Calculated properties

Be1 Ge1 Os1 (space group #107), element: Ge by PBEsol, harmonic → minimum PBEsol ω_opt at Γ (< 0 if imaginary) 180 cm-1, highest zone-centre vibrational frequency in PBEsol neglecting LO–TO splitting 482 cm-1, lowest cell-doubling zone-boundary phonon frequency from PBEsol (imaginary frequencies given as negative) 119 cm-1, largest imaginary phonon frequency from PBEsol (shown as negative, 0 if none) 0 cm-1, maximum lattice vibrational frequency at the PBEsol level 503 cm-1, average phonon frequency (PBEsol) 269 cm-1
B1 Mo3 Sn2 Ti3 (space group #189), element: Sn by PBEsol, harmonic → minimum PBEsol ω_opt at Γ (< 0 if imaginary) 109 cm-1, highest zone-centre vibrational frequency in PBEsol neglecting LO–TO splitting 585 cm-1, lowest cell-doubling zone-boundary phonon frequency from PBEsol (imaginary frequencies given as negative) 68 cm-1, largest imaginary phonon frequency from PBEsol (shown as negative, 0 if none) 0 cm-1, maximum lattice vibrational frequency at the PBEsol level 603 cm-1, average phonon frequency (PBEsol) 232 cm-1
Ni1 Se1 Si1 (space group #29) by PBEsol, harmonic → minimum PBEsol ω_opt at Γ (< 0 if imaginary) 123 cm-1, highest zone-centre vibrational frequency in PBEsol neglecting LO–TO splitting 374 cm-1, lowest cell-doubling zone-boundary phonon frequency from PBEsol (imaginary frequencies given as negative) 75 cm-1, largest imaginary phonon frequency from PBEsol (shown as negative, 0 if none) 0 cm-1, maximum lattice vibrational frequency at the PBEsol level 403 cm-1, average phonon frequency (PBEsol) 237 cm-1
Ge1 O2 (space group #162) by PBEsol, harmonic → minimum PBEsol ω_opt at Γ (< 0 if imaginary) 146 cm-1, highest zone-centre vibrational frequency in PBEsol neglecting LO–TO splitting 723 cm-1, lowest cell-doubling zone-boundary phonon frequency from PBEsol (imaginary frequencies given as negative) 128 cm-1, largest imaginary phonon frequency from PBEsol (shown as negative, 0 if none) 0 cm-1, maximum lattice vibrational frequency at the PBEsol level 764 cm-1, average phonon frequency (PBEsol) 428 cm-1; vs lab value: Ge1 O2 (rutile, P42/mnm): highest zone-centre phonon 870 cm⁻¹ (single crystal, B2g, Raman)
N2 Sb1 Th2 (space group #139), element: Sb by PBEsol, harmonic → minimum PBEsol ω_opt at Γ (< 0 if imaginary) 68 cm-1, highest zone-centre vibrational frequency in PBEsol neglecting LO–TO splitting 554 cm-1, lowest cell-doubling zone-boundary phonon frequency from PBEsol (imaginary frequencies given as negative) 27 cm-1, largest imaginary phonon frequency from PBEsol (shown as negative, 0 if none) -14 cm-1, maximum lattice vibrational frequency at the PBEsol level 657 cm-1
Ni4H3 (space group I-42m), element: H by PBEsol, harmonic → minimum PBEsol ω_opt at Γ (< 0 if imaginary) 123 cm-1, highest zone-centre vibrational frequency in PBEsol neglecting LO–TO splitting 1548 cm-1, lowest cell-doubling zone-boundary phonon frequency from PBEsol (imaginary frequencies given as negative) 58 cm-1, largest imaginary phonon frequency from PBEsol (shown as negative, 0 if none) 0 cm-1, maximum lattice vibrational frequency at the PBEsol level 1548 cm-1, average phonon frequency (PBEsol) 635 cm-1
ScAuGe (space group P-6m2), element: Au by PBEsol, harmonic → minimum PBEsol ω_opt at Γ (< 0 if imaginary) 75 cm-1, highest zone-centre vibrational frequency in PBEsol neglecting LO–TO splitting 252 cm-1, lowest cell-doubling zone-boundary phonon frequency from PBEsol (imaginary frequencies given as negative) 53 cm-1, largest imaginary phonon frequency from PBEsol (shown as negative, 0 if none) 0 cm-1, maximum lattice vibrational frequency at the PBEsol level 255 cm-1, average phonon frequency (PBEsol) 152 cm-1
SrCaPd2H4 (space group P4/mmm) by PBEsol, harmonic → minimum PBEsol ω_opt at Γ (< 0 if imaginary) 87 cm-1, highest zone-centre vibrational frequency in PBEsol neglecting LO–TO splitting 1114 cm-1, lowest cell-doubling zone-boundary phonon frequency from PBEsol (imaginary frequencies given as negative) 52 cm-1, largest imaginary phonon frequency from PBEsol (shown as negative, 0 if none) 0 cm-1, maximum lattice vibrational frequency at the PBEsol level 1114 cm-1, average phonon frequency (PBEsol) 478 cm-1
Ag1 S2 Sc1 (space group #166), element: Ag by PBEsol, harmonic → minimum PBEsol ω_opt at Γ (< 0 if imaginary) 45 cm-1, highest zone-centre vibrational frequency in PBEsol neglecting LO–TO splitting 289 cm-1, lowest cell-doubling zone-boundary phonon frequency from PBEsol (imaginary frequencies given as negative) -44 cm-1, largest imaginary phonon frequency from PBEsol (shown as negative, 0 if none) -44 cm-1, maximum lattice vibrational frequency at the PBEsol level 342 cm-1
Ca2 Li1 Pt2 (space group #71) by PBEsol, harmonic → minimum PBEsol ω_opt at Γ (< 0 if imaginary) 89 cm-1, highest zone-centre vibrational frequency in PBEsol neglecting LO–TO splitting 443 cm-1, lowest cell-doubling zone-boundary phonon frequency from PBEsol (imaginary frequencies given as negative) 49 cm-1, largest imaginary phonon frequency from PBEsol (shown as negative, 0 if none) 0 cm-1, maximum lattice vibrational frequency at the PBEsol level 455 cm-1, average phonon frequency (PBEsol) 172 cm-1
B2 YZn (space group #221), at: M by PBEsol, harmonic → minimum PBEsol ω_opt at Γ (< 0 if imaginary) 148 cm-1, highest zone-centre vibrational frequency in PBEsol neglecting LO–TO splitting 148 cm-1, lowest cell-doubling zone-boundary phonon frequency from PBEsol (imaginary frequencies given as negative) 42 cm-1, largest imaginary phonon frequency from PBEsol (shown as negative, 0 if none) 0 cm-1, maximum lattice vibrational frequency at the PBEsol level 174 cm-1, average phonon frequency (PBEsol) 113 cm-1
Ca2Au2Bi (space group Cmmm) by PBEsol, harmonic → minimum PBEsol ω_opt at Γ (< 0 if imaginary) 42 cm-1, highest zone-centre vibrational frequency in PBEsol neglecting LO–TO splitting 178 cm-1, lowest cell-doubling zone-boundary phonon frequency from PBEsol (imaginary frequencies given as negative) -16 cm-1, largest imaginary phonon frequency from PBEsol (shown as negative, 0 if none) -16 cm-1, maximum lattice vibrational frequency at the PBEsol level 218 cm-1
Cs1 Mg1 Te3 Y1 (space group #63), element: Cs by PBEsol, harmonic → minimum PBEsol ω_opt at Γ (< 0 if imaginary) 27 cm-1, highest zone-centre vibrational frequency in PBEsol neglecting LO–TO splitting 282 cm-1, lowest cell-doubling zone-boundary phonon frequency from PBEsol (imaginary frequencies given as negative) 15 cm-1, largest imaginary phonon frequency from PBEsol (shown as negative, 0 if none) 0 cm-1, maximum lattice vibrational frequency at the PBEsol level 288 cm-1, average phonon frequency (PBEsol) 112 cm-1
Cs3 Na1 Te2 (space group #63), element: Cs by PBEsol, harmonic → minimum PBEsol ω_opt at Γ (< 0 if imaginary) 28 cm-1, highest zone-centre vibrational frequency in PBEsol neglecting LO–TO splitting 183 cm-1, lowest cell-doubling zone-boundary phonon frequency from PBEsol (imaginary frequencies given as negative) 14 cm-1, largest imaginary phonon frequency from PBEsol (shown as negative, 0 if none) 0 cm-1, maximum lattice vibrational frequency at the PBEsol level 195 cm-1, average phonon frequency (PBEsol) 69 cm-1
I1 O2 Ta1 (space group #63) by PBEsol, harmonic → minimum PBEsol ω_opt at Γ (< 0 if imaginary) 41 cm-1, highest zone-centre vibrational frequency in PBEsol neglecting LO–TO splitting 782 cm-1, lowest cell-doubling zone-boundary phonon frequency from PBEsol (imaginary frequencies given as negative) 10 cm-1, largest imaginary phonon frequency from PBEsol (shown as negative, 0 if none) 0 cm-1, maximum lattice vibrational frequency at the PBEsol level 919 cm-1, average phonon frequency (PBEsol) 287 cm-1
B1 C2 K3 N2 (space group #139) by PBEsol, harmonic → minimum PBEsol ω_opt at Γ (< 0 if imaginary) -67 cm-1, highest zone-centre vibrational frequency in PBEsol neglecting LO–TO splitting 1860 cm-1, lowest cell-doubling zone-boundary phonon frequency from PBEsol (imaginary frequencies given as negative) -58 cm-1, largest imaginary phonon frequency from PBEsol (shown as negative, 0 if none) -67 cm-1, maximum lattice vibrational frequency at the PBEsol level 1960 cm-1
Si3O4NCl (space group Cm) by PBEsol, harmonic → minimum PBEsol ω_opt at Γ (< 0 if imaginary) 95 cm-1, highest zone-centre vibrational frequency in PBEsol neglecting LO–TO splitting 1090 cm-1, lowest cell-doubling zone-boundary phonon frequency from PBEsol (imaginary frequencies given as negative) 61 cm-1, largest imaginary phonon frequency from PBEsol (shown as negative, 0 if none) 0 cm-1, maximum lattice vibrational frequency at the PBEsol level 1150 cm-1, average phonon frequency (PBEsol) 515 cm-1
Ru3P2 (space group P-3m1) by PBEsol, harmonic → minimum PBEsol ω_opt at Γ (< 0 if imaginary) 155 cm-1, highest zone-centre vibrational frequency in PBEsol neglecting LO–TO splitting 417 cm-1, lowest cell-doubling zone-boundary phonon frequency from PBEsol (imaginary frequencies given as negative) 32 cm-1, largest imaginary phonon frequency from PBEsol (shown as negative, 0 if none) 0 cm-1, maximum lattice vibrational frequency at the PBEsol level 441 cm-1, average phonon frequency (PBEsol) 244 cm-1
Ge1 Hf1 Te1 (space group #129), element: Te by PBEsol, harmonic → minimum PBEsol ω_opt at Γ (< 0 if imaginary) 79 cm-1, highest zone-centre vibrational frequency in PBEsol neglecting LO–TO splitting 211 cm-1, lowest cell-doubling zone-boundary phonon frequency from PBEsol (imaginary frequencies given as negative) 48 cm-1, largest imaginary phonon frequency from PBEsol (shown as negative, 0 if none) 0 cm-1, maximum lattice vibrational frequency at the PBEsol level 215 cm-1, average phonon frequency (PBEsol) 140 cm-1
MgCN2 (space group R-3m) by PBEsol, harmonic → minimum PBEsol ω_opt at Γ (< 0 if imaginary) 255 cm-1, highest zone-centre vibrational frequency in PBEsol neglecting LO–TO splitting 2116 cm-1, lowest cell-doubling zone-boundary phonon frequency from PBEsol (imaginary frequencies given as negative) 31 cm-1, largest imaginary phonon frequency from PBEsol (shown as negative, 0 if none) 0 cm-1, maximum lattice vibrational frequency at the PBEsol level 2255 cm-1, average phonon frequency (PBEsol) 583 cm-1
C1 Ni1 Y1 (space group #131) by PBEsol, harmonic → minimum PBEsol ω_opt at Γ (< 0 if imaginary) 120 cm-1, highest zone-centre vibrational frequency in PBEsol neglecting LO–TO splitting 849 cm-1, lowest cell-doubling zone-boundary phonon frequency from PBEsol (imaginary frequencies given as negative) 55 cm-1, largest imaginary phonon frequency from PBEsol (shown as negative, 0 if none) 0 cm-1, maximum lattice vibrational frequency at the PBEsol level 903 cm-1, average phonon frequency (PBEsol) 319 cm-1
Pd1 Pr1 Zn4 (space group #187) by PBEsol, harmonic → minimum PBEsol ω_opt at Γ (< 0 if imaginary) 82 cm-1, highest zone-centre vibrational frequency in PBEsol neglecting LO–TO splitting 229 cm-1, lowest cell-doubling zone-boundary phonon frequency from PBEsol (imaginary frequencies given as negative) 47 cm-1, largest imaginary phonon frequency from PBEsol (shown as negative, 0 if none) 0 cm-1, maximum lattice vibrational frequency at the PBEsol level 248 cm-1, average phonon frequency (PBEsol) 127 cm-1
Na1 Pd1 Tl2 (space group #123) by PBEsol, harmonic → minimum PBEsol ω_opt at Γ (< 0 if imaginary) 52 cm-1, highest zone-centre vibrational frequency in PBEsol neglecting LO–TO splitting 145 cm-1, lowest cell-doubling zone-boundary phonon frequency from PBEsol (imaginary frequencies given as negative) -11 cm-1, maximum lattice vibrational frequency at the PBEsol level 173 cm-1
delafossite CuRhO2, element: Cu by PBEsol, harmonic → minimum PBEsol ω_opt at Γ (< 0 if imaginary) 138 cm-1, highest zone-centre vibrational frequency in PBEsol neglecting LO–TO splitting 686 cm-1, lowest cell-doubling zone-boundary phonon frequency from PBEsol (imaginary frequencies given as negative) 43 cm-1, largest imaginary phonon frequency from PBEsol (shown as negative, 0 if none) 0 cm-1, maximum lattice vibrational frequency at the PBEsol level 704 cm-1, average phonon frequency (PBEsol) 370 cm-1
ReRuOs2 (space group Pmm2), element: Ru by PBEsol, harmonic → minimum PBEsol ω_opt at Γ (< 0 if imaginary) 117 cm-1, highest zone-centre vibrational frequency in PBEsol neglecting LO–TO splitting 233 cm-1, lowest cell-doubling zone-boundary phonon frequency from PBEsol (imaginary frequencies given as negative) 101 cm-1, largest imaginary phonon frequency from PBEsol (shown as negative, 0 if none) 0 cm-1, maximum lattice vibrational frequency at the PBEsol level 251 cm-1, average phonon frequency (PBEsol) 175 cm-1
WNiB2 (space group Pnma), element: Ni by PBEsol, harmonic → minimum PBEsol ω_opt at Γ (< 0 if imaginary) 110 cm-1, highest zone-centre vibrational frequency in PBEsol neglecting LO–TO splitting 816 cm-1, lowest cell-doubling zone-boundary phonon frequency from PBEsol (imaginary frequencies given as negative) 64 cm-1, largest imaginary phonon frequency from PBEsol (shown as negative, 0 if none) 0 cm-1, maximum lattice vibrational frequency at the PBEsol level 832 cm-1, average phonon frequency (PBEsol) 400 cm-1
Bi1 Cd1 H1 Sr1 (space group #166), element: Sr by PBEsol, harmonic → minimum PBEsol ω_opt at Γ (< 0 if imaginary) 41 cm-1, highest zone-centre vibrational frequency in PBEsol neglecting LO–TO splitting 1287 cm-1, lowest cell-doubling zone-boundary phonon frequency from PBEsol (imaginary frequencies given as negative) 22 cm-1, largest imaginary phonon frequency from PBEsol (shown as negative, 0 if none) 0 cm-1, maximum lattice vibrational frequency at the PBEsol level 1293 cm-1, average phonon frequency (PBEsol) 267 cm-1
TiAs (space group Fm-3m) by PBEsol, harmonic → minimum PBEsol ω_opt at Γ (< 0 if imaginary) 279 cm-1, highest zone-centre vibrational frequency in PBEsol neglecting LO–TO splitting 279 cm-1, lowest cell-doubling zone-boundary phonon frequency from PBEsol (imaginary frequencies given as negative) 49 cm-1, largest imaginary phonon frequency from PBEsol (shown as negative, 0 if none) 0 cm-1, maximum lattice vibrational frequency at the PBEsol level 294 cm-1, average phonon frequency (PBEsol) 184 cm-1
Ca1 Sn3 (space group #221) by PBEsol, harmonic → minimum PBEsol ω_opt at Γ (< 0 if imaginary) 28 cm-1, highest zone-centre vibrational frequency in PBEsol neglecting LO–TO splitting 184 cm-1, lowest cell-doubling zone-boundary phonon frequency from PBEsol (imaginary frequencies given as negative) 43 cm-1, largest imaginary phonon frequency from PBEsol (shown as negative, 0 if none) 0 cm-1, maximum lattice vibrational frequency at the PBEsol level 187 cm-1, average phonon frequency (PBEsol) 100 cm-1
antiperovskite SrPt3P, element: Sr by PBEsol, harmonic → minimum PBEsol ω_opt at Γ (< 0 if imaginary) 49 cm-1, highest zone-centre vibrational frequency in PBEsol neglecting LO–TO splitting 435 cm-1, lowest cell-doubling zone-boundary phonon frequency from PBEsol (imaginary frequencies given as negative) 38 cm-1, largest imaginary phonon frequency from PBEsol (shown as negative, 0 if none) 0 cm-1, maximum lattice vibrational frequency at the PBEsol level 441 cm-1, average phonon frequency (PBEsol) 149 cm-1
YAl2C2 (space group P-3m1), element: Y by PBEsol, harmonic → minimum PBEsol ω_opt at Γ (< 0 if imaginary) 228 cm-1, highest zone-centre vibrational frequency in PBEsol neglecting LO–TO splitting 600 cm-1, lowest cell-doubling zone-boundary phonon frequency from PBEsol (imaginary frequencies given as negative) 133 cm-1, largest imaginary phonon frequency from PBEsol (shown as negative, 0 if none) 0 cm-1, maximum lattice vibrational frequency at the PBEsol level 632 cm-1, average phonon frequency (PBEsol) 393 cm-1
C2 Co1 Na1 O6 (space group #148) by PBEsol, harmonic → minimum PBEsol ω_opt at Γ (< 0 if imaginary) 180 cm-1, highest zone-centre vibrational frequency in PBEsol neglecting LO–TO splitting 1416 cm-1, lowest cell-doubling zone-boundary phonon frequency from PBEsol (imaginary frequencies given as negative) 63 cm-1, largest imaginary phonon frequency from PBEsol (shown as negative, 0 if none) 0 cm-1, maximum lattice vibrational frequency at the PBEsol level 1471 cm-1, average phonon frequency (PBEsol) 579 cm-1